Ca4NPTe in Cmcm was studied in r²SCAN, where its hole mass (harmonic mean over directions) equals 0.363 m_e.
Within WC, HgNaCsSe2 in I-4m2 is found to have a hole mass (harmonic mean over directions) of 0.238 m_e, a shear modulus (Hill average) of 12.06 GPa, a Young's modulus (Hill average) of 30.46 GPa, an elastic constant C11 of 47.40 GPa and an elastic constant C12 of 11.70 GPa.
Hg2ZnO3 in Cc was studied in TM, where its hole mass (harmonic mean over directions) equals 1.526 m_e.
Within r²SCAN, TlCaSbCl6 in P312 is found to have a hole mass (harmonic mean over directions) of 1.541 m_e.
Within SCAN+rVV10, Au2BeBr4 in I-42m is found to have a hole mass (harmonic mean over directions) of 0.731 m_e.
In2LaKI5Cl in P1 was studied in LDA, where its hole mass (harmonic mean over directions) equals 1.023 m_e.
Within mBEEF, ordered Mg0.5Hg0.25Zn0.25Te0.25Se0.75 in Pmm2 is found to have a hole mass (harmonic mean over directions) of 0.348 m_e and an energy of mixing from Mg2HgZnTe4 and Mg2HgZnSe4 in the Pmm2 structure of 19.46 meV/atom.
Within vdW-DF, ordered AlP0.2As0.6Sb0.2 in Imm2 (remark: doubtful) is found to have a hole mass (harmonic mean over directions) of 0.288 m_e.
Within r²SCAN, ZrSnGe2O7 in C2 is found to have a hole mass (harmonic mean over directions) of 1.978 m_e.
Within r²SCAN, HgAg2GeS3Se in Cm (remark: doubtful) is found to have a hole mass (harmonic mean over directions) of 0.278 m_e.
In2GaSe3 in C2/m was studied in rVV10, where its hole mass (harmonic mean over directions) equals 0.253 m_e, its shear modulus (Hill average) equals 14.84 GPa, its Young's modulus (Hill average) equals 37.66 GPa, its highest zone-centre vibration of the computed cell equals 244.5 cm⁻¹, its energy of mixing from GaSe and InSe in the C2/m structure equals 5.475 meV/atom and its Poisson's ratio (Hill average) equals 0.269.
Within HLE17, W2InKO8 in P-3m1 (remark: doubtful) is found to have a hole mass (harmonic mean over directions) of 3.448 m_e.
Within r²SCAN, Hf2PbCaO6 in Imm2 is found to have a hole mass (harmonic mean over directions) of 1.776 m_e.
AlIrZrMg in F-43m was studied in PBEsol, where its hole mass (harmonic mean over directions) equals 0.617 m_e, its shear modulus (Hill average) equals 64.77 GPa, its Young's modulus (Hill average) equals 169.9 GPa, its elastic constant C11 equals 194.4 GPa and its elastic constant C12 equals 128.6 GPa.
ordered InSe0.75S0.25 in R3m was studied in optB86b-vdW, where its hole mass (harmonic mean over directions) equals 0.164 m_e.
Within rVV10, CdSbBr in P21/m is found to have a hole mass (harmonic mean over directions) of 0.537 m_e, a shear modulus (Hill average) of 9.13 GPa, a Young's modulus (Hill average) of 24.28 GPa and a Poisson's ratio (Hill average) of 0.330.
Within r²SCAN+D3(BJ)-ATM, TiAg2MgS4 in I-4 is found to have a hole mass (harmonic mean over directions) of 1.105 m_e.
Within PBEsol, ThAg2Cs2S4 in C2/m (remark: doubtful) is found to have a hole mass (harmonic mean over directions) of 0.935 m_e.
TiLa2BaO6 in C2/m was studied in PBEsol, where its hole mass (harmonic mean over directions) equals 1.740 m_e.
Within vdW-DF-C09, W2TiO8 in P-3m1 is found to have a hole mass (harmonic mean over directions) of 3.753 m_e.
GaB4AsP3Sb in P1 was studied in PBEsol, where its hole mass (harmonic mean over directions) equals 0.316 m_e, its shear modulus (Hill average) equals 106.6 GPa, its Young's modulus (Hill average) equals 250.8 GPa, its highest zone-centre vibration of the computed cell equals 736.0 cm⁻¹, its energy of mixing from GaB4P4Sb and GaB4As4Sb in the I-4 structure equals 1.719 meV/atom and its Poisson's ratio (Hill average) equals 0.177.
PbZrCdO5 in P-1 was studied in PBEsol (remark: doubtful), where its hole mass (harmonic mean over directions) equals 3.162 m_e.
Within LDA, YAlO2S in P4mm (remark: doubtful) is found to have a hole mass (harmonic mean over directions) of 0.757 m_e.
Within PBEsol, InScRb2IBr5 in P1 is found to have a hole mass (harmonic mean over directions) of 0.757 m_e, a shear modulus (Hill average) of 4.89 GPa, a Young's modulus (Hill average) of 13.33 GPa, a highest zone-centre vibration of the computed cell of 233.7 cm⁻¹, an energy of mixing from Rb2ScInI6 and Rb2ScInBr6 in the R-3 structure of -2.947 meV/atom and a Poisson's ratio (Hill average) of 0.361.
Within v2-sregTM, Ag2SrGeS4 in I222 is found to have a hole mass (harmonic mean over directions) of 0.443 m_e.
Cs2TaOBr3Cl2 in Fmm2 was studied in PBEsol, where its hole mass (harmonic mean over directions) equals 1.069 m_e, its highest zone-centre vibration of the computed cell equals 910.2 cm⁻¹ and its energy of mixing from Cs2TaOCl5 and Cs2TaOBr5 in the I4mm structure equals -0.229 meV/atom.
Within r²SCAN, ordered Mg0.5Cd0.5Te0.25S0.75 in Pm is found to have a hole mass (harmonic mean over directions) of 0.390 m_e, a highest zone-centre vibration of the computed cell of 373.8 cm⁻¹ and an energy of mixing from MgCdTe2 and MgCdS2 in the Pm structure of -10.26 meV/atom.
Ag2In2TeSe3 in C2 was studied in r²SCAN, where its hole mass (harmonic mean over directions) equals 0.157 m_e.
SiBiSe3 in P-31m was studied in rVV10, where its hole mass (harmonic mean over directions) equals 0.309 m_e, its shear modulus (Hill average) equals 12.72 GPa, its Young's modulus (Hill average) equals 33.19 GPa, its elastic constant C11 equals 70.37 GPa and its elastic constant C12 equals 27.94 GPa.
GaInSSe2 in Cc was studied in optB86b-vdW, where its hole mass (harmonic mean over directions) equals 0.468 m_e.
Within MS1, SnMgSeTe in P63mc is found to have a hole mass (harmonic mean over directions) of 0.470 m_e.
Ba4AsSe2F in P2/m was studied in PBEsol, where its hole mass (harmonic mean over directions) equals 0.371 m_e, its shear modulus (Hill average) equals 18.08 GPa, its Young's modulus (Hill average) equals 46.11 GPa, its Poisson's ratio (Hill average) equals 0.275 and its longitudinal speed of sound in a polycrystal equals 3.405 km/s.